NaCaVF5 (C2/m) was studied in r2SCAN, where its ρ_calc equals 3.13 g/cm^3, its energy above the convex hull of competing phases equals 34 meV/atom and its energy of cohesion equals 4.98 eV per atom.
ZnP2O6 (I-42m) was studied in r2SCAN, where its calculated E_g (direct) equals 5.87 eV.
Within r2SCAN, RbCu3O2 (P-3m1) is found to have a calculated volume deformation potential a_V of the bandgap of -0.72 eV, a dE_g/dP of 38.4 meV per GPa and a calculated hydrostatic deformation potential of the lowest direct gap (dE_g^dir/dlnV) of -0.98 eV.
Within B3LYP, FeS2O6F2 (C2) is found to have an average volume per atom of 14.4 Å³ per atom.
Within GW (G₀W₀@r²SCAN), RbAgC2 (P4/mmm) (start: r²SCAN) is found to have a calculated bandgap energy of 4.59 eV.
Fe2Co2RhIr3 (R3m) was studied in r2SCAN, where its calculated bandgap energy equals 0.00 eV.
Cs2CoF5 (I4mm) was studied in r2SCAN, where its largest local moment equals 2.92 Bohr magnetons, its saturation magnetic polarisation J_s equals 0.00 T and its energetic preference for ferromagnetism over the lowest-lying alternative ordering equals -1 meV per magnetic atom.
HgMoF3 (Pm-3m) was studied in PBE, where its largest local moment equals 1.73 Bohr magnetons, its saturation magnetic polarisation J_s equals 0.00 T and its energetic preference for ferromagnetism over the lowest-lying alternative ordering equals -160 meV per magnetic atom.
Within r2SCAN, NaYZrS4 (P2/m) is found to have a ρ_calc of 3.25 g/cm^3, an energy above the convex hull of competing phases of 45 meV/atom and an energy of cohesion of 5.19 eV per atom.
Cu3VO4 (I-42m) was studied in r2SCAN, where its heat of formation equals -1.34 eV per atom.
NiAl2 (P-62m) was studied in the learned potential PET-OMATPES, at its own relaxed structure and not DFT's, where its MLIP-relaxed volume equals 13.07 Å³ per atom, its MLIP formation energy (MLIP-relaxed structures) equals -0.455 eV per atom and its ML-potential decomposition energy (negative if stable, all structures relaxed with the same potential) equals 70 meV/atom.
KLu(SeO4)2 (R-3) was studied in r2SCAN, where its shear modulus of elasticity equals 17.1 GPa and its E-modulus equals 39 GPa.
Within PBE, K2NiO2 (Immm) is found to have a ρ_calc of 3.66 g/cm^3, an energy above the convex hull of competing phases of 92 meV/atom and an energy of cohesion of 3.63 eV per atom.
Within r2SCAN, Mn4TaS8 (P1) is found to have a ρ_calc of 4.22 g/cm^3, an energy of cohesion of 4.38 eV per atom and a Fermi-level density of states of 0.111 per eV per atom.
Within r2SCAN, Pd3Zn (I4/mmm) is found to have a bulk modulus K of 170 GPa.
NaMg2PCl2 (P-3m1) was studied in r²SCAN+rVV10, where its calculated E_g (direct) equals 3.15 eV.